At the HSEsol level, the (001) Sr2SnS3 surface in #15 (7.9 Å film) shows an E_vac − E_VBM of 4.05 eV.
According to HSE06, the (100) MgZnS2 surface in #31 (11.7 Å film) has an E_vac − E_VBM of 6.94 eV.
According to r2SCAN, the (010) MgLa2IrO6 surface in #14 (5.6 Å film) has an E_vac − E_VBM of 4.54 eV.
According to r2SCAN, the (110) GaAlNP surface in #26 (15.2 Å film) has an E_vac − E_VBM of 5.36 eV.
At the PBEsol level, the (100) surface plane of avogadrite (potassium tetrafluoroborate) (4.3 Å film) shows an E_vac − E_VBM of 8.84 eV.
At the HSE06+D3(BJ) level, a two-dimensional crystal of WMo4S5Se5 in #8 (1 layer) (remark: doubtful) shows an E_vac − E_VBM of 6.02 eV.
At the PBEsol level, the (010) Cu2HfS3 surface in #11 (7.3 Å film) shows an E_vac − E_VBM of 5.21 eV.
According to PBEsol, the (010) KGa surface in #62 (8.9 Å film) has an E_vac − E_VBM of 2.47 eV.
According to HSE06, a neutral selenium vacancy in a sheet of VSe2H (48-atom cell) has an E_vac − E_VBM of 5.59 eV.
At the N12 level, the (100) Ba2SrB2O6 surface in #12 (8.5 Å film) shows an E_vac − E_VBM of 3.93 eV.
According to HSE06, the (10-10) Al3As2Sb surface in #186 (10.7 Å film) has an E_vac − E_VBM of 5.16 eV.
At the HSE06 level, the (110) chalcopyrite GaAlAs2 surface (18.0 Å film) shows an E_vac − E_VBM of 5.57 eV.
At the r2SCAN+D4 level, the (11-20) surface of MgCd2STe2 in P3m1 (11.0 Å film) shows an E_vac − E_VBM of 5.80 eV.
At the LDA level, the (010) Ag2HgGeSe3Te surface in #8 (4.2 Å film) shows an E_vac − E_VBM of 5.74 eV.
At the LDA level, the (11-20) RbNaHg2Br6 surface in #148 (10.7 Å film) shows an E_vac − E_VBM of 6.83 eV.
At the WC level, the (11-20) RbK2I3 surface in #164 (12.6 Å film) shows an E_vac − E_VBM of 5.08 eV.